DFT results

triclinic V2GaSn (space group No. 2) by r2SCAN meta-GGA => computed Eg 0.0 eV
rhombohedral PdPb2Se (space group No. 166) by HSE06 with spin-orbit coupling => computed Eg 0.0 eV
orthorhombic CaSm2O4 (space group No. 55) by r²SCANh (remark: 4f levels left out) => computed Eg 3.9 eV
rhombohedral Ru3B (space group No. 167) by r2SCAN meta-GGA => computed Eg 0.0 eV
monoclinic MoSi3 (space group No. 11) by r2SCAN meta-GGA => computed Eg 0.0 eV
tetragonal Ag(BF4)F (space group No. 85) by HSE06 hybrid DFT => computed Eg 2.8 eV
orthorhombic Zn2MnO4 (space group No. 74) by r²SCAN+U+rVV10 => computed Eg 0.8 eV
triclinic Cu3ZrO5 (space group No. 2) by r2SCAN meta-GGA => computed Eg 0.6 eV
Cu2TiO3 (space group C2/m) by r²SCANh => computed Eg 1.6 eV
monoclinic K8Ag2WS8 (space group No. 5) by HSE06 hybrid DFT => computed Eg 2.0 eV
orthorhombic ZrTaN3 (space group No. 73) by r2SCAN meta-GGA => computed Eg 1.0 eV
Ag2GaAlS4 (space group I-4) by HSE06 hybrid DFT => computed Eg 2.7 eV